## TaMoN2 (P-3m1)
DFT (PBE) results
N(E) within ~0.2 eV of EF: 0.388 states/eV per atom
mean carrier speed at the Fermi energy: 6.210 10⁵ m/s

## B2Co2FeMn (Fmm2, orthorhombic)
r2SCAN meta-GGA results
total magnetic moment per atom: 1.1 μB/atom